{"formula": "MoAlSi", "sg": "Fdd2", "xc": "r2SCAN", "root-mean-square Fermi velocity [10⁵ m/s]": 3.43, "plasma frequency along a [eV]": 3.45, "plasma frequency along b [eV]": 3.67, "plasma frequency along c [eV]": 2.97}
{"formula": "LaNi2Ir3", "sg": "P6/mmm", "xc": "r2SCAN", "root-mean-square Fermi velocity [10⁵ m/s]": 4.18, "plasma frequency along a [eV]": 4.83, "plasma frequency along b [eV]": 4.83, "plasma frequency along c [eV]": 4.27}